Calculated properties

Formula; Case; Theory; Remark; Segregation energy from its most stable site in bulk Ir (negative if bound) (most stable site) [eV]
fcc Ir Σ11 (113)[1-10] symmetric tilt GB with W at the boundary; areal solute density 1.17 atoms/nm²; RPBE; the same calculation in r2SCAN missed its lab check; -0.05